First-principles data

LiScZrCoCu₂Al₃ in No. 6 by r²SCAN+rVV10 -> D(E) averaged from about 0.4 eV below to about 0.4 eV above E_F 0.657 states/eV per atom
ZrSi2-type HfGe₂ (110), slab thickness = 3.7 Å by r2SCAN -> average nearest-neighbor distance ⟨d_NN⟩ 2.591 angstrom, vertical distance between the film's topmost and bottommost nuclei 1.919 angstrom, shortest nearest-neighbor distance 2.582 angstrom
Zn₂SiO₄ in No. 148, Sb_Zn (site 2 of 2), 1 in every 12 substituted by PBEsol (remark: doubtful: differences from other cells or methods may come from unequal k-meshes, smearings or other settings) -> largest local spin magnetic moment μ_spin 0.149 μB
Be₄SeTe₃ in No. 115, S_Te (site 1 of 2), 1 in every 24 substituted by MS1 -> calculated largest spacing between adjacent energy levels near the Fermi level 2.387 eV, calculated energy separation between the highest filled and lowest empty states 2.387 eV
Bi2O2Se in I4/mmm, In substituting for Bi, 1 in 10 by PBE0 -> calculated largest spacing between adjacent energy levels near the Fermi level 2.027 eV, calculated energy separation between the highest filled and lowest empty states 2.027 eV
V-Co-Pd compound V₂CoPd in No. 123, (110)-oriented surface, slab thickness = 3.7 Å by PBEsol -> γ_surf 2.67 J m-2
GeBi₂Se₄ in No. 166, Ge_Bi⁰, biaxially strained by +0.8% in the (0001) plane (ordered-cell indices), supercell of 28 atoms, chemical potentials of the pure elements by r2SCAN (remark: doubtful: it includes the strain energy of another functional's geometry) -> ΔE_f -0.48 eV
ZnSnO₃ (zinc tin oxide) in No. 30, V_O⁰ (site 4 of 4), relative to the pure elements, supercell of 40 atoms by mBEEF (remark: doubtful: it includes the strain energy of another functional's geometry) -> ΔE_f 3.39 eV
Rh-Pt compound RhPt in No. 129, Rh_Pt⁰, 32-atom simulation cell, Rh-rich chemical potentials by r²SCAN+SOC (remark: doubtful: it includes the strain energy of another functional's geometry) -> ΔE_f -0.05 eV
Au-Ag-Sn compound Au₂Ag₂Sn in No. 15 by HSE06 -> D(E) averaged from about 0.4 eV below to about 0.4 eV above E_F 0.241 states/eV per atom
gamma-Mg₂SiO₄, Sn_Mg, 1 in every 16 substituted by MS-B86bl (remark: doubtful: it includes the strain energy of another functional's geometry) -> substitutional energy 6.28 eV
Mg-Y-Sn compound MgY₂Sn₉ in No. 123, Hᵢ⁰, simulation box of 24 atoms by PBEsol -> D(E) averaged from about 0.4 eV below to about 0.4 eV above E_F 0.474 states/eV per atom